First-principles data

P on N's site next to interstitial F in wurtzite GaN in P63mc (charge 0, spin 1/2, about Cs symmetry, nucleus: N with 4 Ga at 1.93 to 1.98 Å, 3.19 Å from the atom with the most spin) was studied in DD-PBE0 on HSE06 geometries (remark: this charge is never the stable one; the sign means little, as η is near 1), where its ¹⁴N NQCC equals -0.38 MHz. Within HSE06-D3(BJ)//r2SCAN+rVV10, the reaction Mo(MeCp)(CO)2(NO) → Mo(MeCp)(CO)(NO)* + CO (Mo(MeCp)(CO)2(NO) = dicarbonyl(methylcyclopentadienyl)(nitrosyl)molybdenum) on hydroxylated monoclinic ZrO2(-111), with 4.5 bridging OH per nm² (1.33 nm² cell) (remark: not checked against measurements) is found to have an energy of the adsorbed products relative to the separated reactants of -0.63 eV, a reaction energy including product desorption, relative to the separated reactants of -0.41 eV and a reaction energy for desorption of the gaseous product of 0.22 eV. an unsupported ultrathin film of rutile-phase TiO2 (P42/mnm) consisting of 10 cation planes parallel to (001) (2×2 cell, with 2 × (O replaced by 2 F) on each face per 84 Å² cell) was studied in LDA on r2SCAN+rVV10 geometries (remark: not checked against measurements), where its surface energy σ (mean of both faces, relative to the crystal and free HF and H2O at 0 K) equals 0.70 J/m², its ΔE per O → 2 F exchange vs. the bare slab (HF in, H2O out, negative if favorable) equals -2.335 eV and its absolute difference in E_vac between the top and bottom surfaces equals 0.01 eV. A Zn atom (neighbours O at 1.93, 1.95 and 1.96 Å; H at 1.68 Å; nearest metal Zn at 2.89 Å; 1.68 Å from the defect) at interstitial H (charge 0; as H on metal; nearest metals Zn at 1.7 Å, Zn at 1.9 Å, Ga at 2.9 Å, Zn at 3.6 Å and Ga at 3.7 Å) in amorphous Ga-Zn-O with Ga:Zn = 1:2 was studied in r²SCAN (remark: a learned potential made the glass; the structure isn't a minimum in HSE06; the isotropic part lacks core polarization; this form is never the stable one in HSE06), where its isotropic HFCC of ⁶⁷Zn equals -53.1 MHz, its smallest-magnitude principal value of the ⁶⁷Zn hyperfine tensor equals -36.7 MHz, its ⁶⁷Zn hyperfine tensor eigenvalue of second-largest magnitude equals -48.7 MHz and its ⁶⁷Zn HFC tensor principal value of greatest magnitude equals -74.0 MHz. A Ga atom (bonded to 4 O; 3.14 Å from the defect) at interstitial H (charge -1; as H on metal; nearest metals In at 1.8 Å, Ga at 2.7 Å, Zn at 2.8 Å, Ga at 3.1 Å and In at 3.3 Å) in InGaZnO4 in a low-density amorphous state at 4.75 g/cm³ was studied in r²SCAN (remark: such values missed their lab check; a learned potential made the glass; usually not the lowest form at this charge), where its ⁷¹Ga quadrupolar coupling constant C_Q equals -10.8 MHz and its asymmetry parameter of the nuclear quadrupole interaction equals 0.54. Within r2SCAN ΔSCF on HSE06 geometries, a Si atom (bonded to 4 Si at 2.36 to 2.43 Å; 0.5 Å into the Si from the interface) in a stack of SiO2 on Si(001) under 1.5% biaxial tension (remark: atoms' shifts narrowly missed their lab check; one small model of the interface; the frozen core made Si's shifts 12% too large in test molecules) is found to have a Si 2p binding energy shift relative to the average inside the Si layer of 0.05 eV. a single Ti adatom on bare ZrN(100) (unreacted with the surface) was studied in RPBE (remark: the same calculation in r2SCAN+rVV10 missed its lab check), where its adsorption energy relative to the isolated gas-phase atom (positive = exothermic) equals 2.87 eV. Within collision theory for hard spheres 5 Å across, the ligand-exchange pathway from B(CH3)3 + BH3 to BH(CH3)2 + BH2CH3 in the gas phase (remark: not checked against measurements; no saddle was found, and the real rate may be far lower) is found to have a log10 of an upper limit on the rate constant (cm³ molecule⁻¹ s⁻¹) at 100 °C in the high-pressure limit of -9.2, a log10 of an upper limit on the rate constant (cm³ molecule⁻¹ s⁻¹) at 200 °C in the high-pressure limit of -9.1, a log10 of an upper limit on the rate constant (cm³ molecule⁻¹ s⁻¹) at 300 °C in the high-pressure limit of -9.1 and a log10 of an upper limit on the rate constant (cm³ molecule⁻¹ s⁻¹) at 400 °C in the high-pressure limit of -9.1. gaseous RuCp (name: (cyclopentadienyl)ruthenium) was studied in ωB97M-V//ωB97X-D3(BJ), where its positive-ion energy change on relaxing from the neutral's geometry equals -0.09 eV. The etch step (*Si)2SiF2 + HF(g) → (*Si)SiF3 + *SiH (HF breaking the Si-Si back bond; once the site has reacted with 1 F2) on Si(111) capped by a monolayer of F, one on each topmost Si (surface unit cell of 1.15 nm²) was studied in transition-state theory on RPBE//r2SCAN+rVV10 (remark: r2SCAN+rVV10 missed its lab check on barriers; an adsorbed atom starts beneath the surface), where its log10 of the rate per empty site in s⁻¹ for gas-phase reactant at 1 Torr crossing the barrier at 25 °C equals -22.4, its log10 of the rate per empty site in s⁻¹ for gas-phase reactant at 1 Torr crossing the barrier at 250 °C equals -11.7 and its log10 of the rate per empty site in s⁻¹ for gas-phase reactant at 1 Torr crossing the barrier at 600 °C equals -5.9. An O atom (bonded to 1 In and 2 Ga; 3.22 Å from the defect) at an O vacancy holding one H (charge -1; as H on metal; the missing O was bonded to 3 In and 1 Ga; nearest metals Ga at 1.6 Å, In at 2.3 Å, In at 2.6 Å, In at 3.0 Å and In at 3.6 Å) in amorphous In-Ga-O with In:Ga = 3:1 was studied in r²SCAN (remark: such values missed their lab check; a learned potential made the glass; it may ionize in a larger cell; metals trap two of the electrons, and in HSE06 such forms are almost never as stable as charge +1), where its C_Q(¹⁷O) equals 5.81 MHz and its asymmetry parameter of the nuclear quadrupole interaction equals 0.29. Within HSE06-D3(BJ)//r2SCAN+rVV10, the etch step (*O)3SiF + HF(g) + H2O(g) → (*O)2SiF2 + *OH + H2O(g) (HF breaking the Si-O back bond, with H2O as the proton's relay) on a-SiO2 (1.4 free OH nm⁻²) (fourfold-coordinated Si, initially 1.58 Å from F and 1.62/1.64/1.66 Å from its O neighbors, 1.66 Å bond dissociates, 1.45 nm² simulation cell) (remark: r2SCAN+rVV10 missed its lab check on barriers; one patch of a glass that a learned potential made; one site of one small amorphous model; the surface is metastable, as it has a lower form) is found to have a transition-state energy relative to the separated reactants of -0.56 eV and a backward barrier from the surface-bound products of 1.80 eV. Within harmonic transition-state theory on rev-vdW-DF2, the reaction SiHOH* → OH* + SiH* on Mo/Si-terminated tetragonal MoSi2(110) (remark: this method missed its lab check on barriers) is found to have a log10(k1/s⁻¹), forward step, T = 200 °C of 2.2, a log10(k1/s⁻¹), forward step, T = 300 °C of 4.0, a log10(k1/s⁻¹), forward step, T = 400 °C of 5.3 and a log10 of the site-normalized backward rate constant in s⁻¹ at unit coverages, 300 °C of 5.8. Within ωB97X-D3(BJ), gaseous TiCl4(OMe2)⁺ (doublet, cation of: tetrachloro(dimethyl ether)titanium) is found to have a minimum Ti–Cl distance between central atom and ligand of 2.125 Å, a longest Ti–Cl distance from the central atom to a ligand of 2.325 Å, an interatomic distance d(Ti-O) of 2.018 Å, a narrowest Cl–Ti–Cl angle of 66 °, a largest ∠Cl–Ti–Cl of 124 ° and a narrowest Cl–Ti–O angle of 86 °. antipolar orthorhombic (Pbca) Hf0.25Zr0.75O2 with Ge on 6.25% of the cation sites (stress-free, one quasi-random Zr23Hf7Ge2O64 cell) was studied in HSE06 on r2SCAN+rVV10 geometries (remark: not checked against measurements), where its energy relative to the polar orthorhombic Pca2_1 phase equals 25.0 meV per formula unit. an O vacancy near the interface of HfO2/SiO2 on the (001) surface of Si (1.1 Å into the amorphous HfO2 from interface 2, the first interface of SiO2 with HfO2, at a site bonded to 3 Hf, Fermi level at the VBM of Si, against O2 molecules) was studied in r²SCAN (remark: one site in one model; not converged with the cell's size; a lower structure may be missing; not checked against measurements), where its E_f (q = +2) equals 5.54 eV. Within r2SCAN+rVV10, the removal of one surface atom as MoCl(g) on Cl/Mo(100) with 20.2 Cl atoms nm⁻² adsorbed on the originally clean surface (surface unit cell of 0.79 nm²) (remark: not checked against measurements; a rebuilt layer, which a real surface needn't reach; an upper bound; its electronic state is in doubt) is found to have a ΔE_rem (minimum over sites found, any ligands supplied by the surface) of 4.26 eV. Within r²SCAN, Au on Ge's site in zinc-blende GeSi in F-43m (remark: this charge state isn't settled) is found to have a closest gold–silicon distance, charge state +1 of 2.37 Å and an off-center displacement of Au (charge state +1) of 0.15 Å. Within rev-vdW-DF2//r2SCAN+rVV10, the reaction WCl4* → WCl3* + Cl* (further dissociation; following WCl5 → WCl4* + Cl*; the grafted W is bonded to four W of the surface) on uncovered W(110) surface (surface cell area 1.13 nm²) (remark: not checked against measurements) is found to have a barrier height of 0.01 eV. Within r2SCAN+rVV10, the reaction Si-H + H2 → Si-H + H2 of one molecule with one Si-H bond in hydrogenated amorphous silicon carbon nitride (SiCN:H) with 39 at.% H (model composition Si36N22C28H54) (for a representative 1.49 Å bond between the Si under attack (bound to 1 H, 1 N, 2 C) and the leaving-group H (bound to 1 Si)) (remark: barely checked against measurements; the glass is a bond-switching model; other bonds change too; probably about 0.2 eV too low, to judge by coupled cluster on molecules) is found to have a TS energy (relative to the isolated molecule and bare glass) of 2.47 eV and an ETS − E(lowest state of the molecule beside the bond) of 2.45 eV. the gas-phase dissociative ionization e⁻ + IrCp(C2H4) → IrCp⁺ + C2H4 + 2 e⁻ was studied in ωB97M-V//ωB97X-D3(BJ) (remark: not checked against measurements), where its thermodynamic threshold energy at 0 K equals 9.23 eV. a single Ir adatom on Ir(111) with Mo in a quarter of its top layer was studied in r2SCAN+rVV10 (remark: the added element's arrangement is assumed), where its nearest-neighbor Mo distance at the lowest-energy site equals 2.33 Å, its height above the topmost atom of the clean surface at the most stable adsorption site equals 1.81 Å, its net Bader charge at the lowest-energy adsorption site equals -0.29 e and its unsigned Hirshfeld spin moment of the adatom in its ground-state adsorption site equals 0.00 Bohr magnetons. Within r2SCAN on HSE06 geometries, the V_O–V_O pair in alpha-quartz germanium oxide in P3121, No. 152 (charge -1, spin 1/2, about C2 symmetry, nucleus: Ge with 3 O at 1.80 to 1.82 Å, 2.74 Å from the atom with the most spin, mean of 2 alike) (remark: the isotropic part lacks core polarization) is found to have a ⁷³Ge Fermi contact hyperfine interaction of -404 MHz and an anisotropic ⁷³Ge hyperfine coupling constant b (A∥ = a + 2b) of -5.94 MHz. formation of cyclo[C(CHCH)CHCHCHCHCH]* and H* from cyclo[C(CHCH2)CHCHCHCHCH]* on the Ru(0001) facet was studied in r2SCAN+rVV10//rev-vdW-DF2 (remark: not checked against measurements), where its ΔrE for separately adsorbed species equals -0.26 eV.